Simulation summary

TiAuAgLi2S4 (I222, #23)
functional: DFT (LDA)
volume: 19.2 Å³/atom